Computed values

Calculations on Ag2HgSiSeS3 in Cm with r2SCAN shifted to the HSE06 gap yield a refractive index at 589 nm (along b) of 2.78, a refractive index at 589 nm (at 58° from c) of 2.87 and a refractive index at 589 nm (at 24° from a) of 2.94.